Fe7Co3PdNi3 in P4mm
functional: r2SCAN meta-GGA
remark: doubtful: it relaxed to a cell whose proportions differ from the given one's by over 8%
net magnetic moment μ: 2.1 μ_B/atom

Mo2V2FeCoGa2 in P-4m2
functional: BEEF-vdW
net magnetic moment μ: 0.4 μ_B/atom

BaCo2Ge in P63/mmc, at a pressure of 3 GPa
functional: PBEsol+SOC
remark: doubtful
net magnetic moment μ: 0.3 μ_B/atom

MnNi5Cu2 in I4/mmm, at a pressure of 12 GPa
functional: r2SCAN meta-GGA
net magnetic moment μ: 0.8 μ_B/atom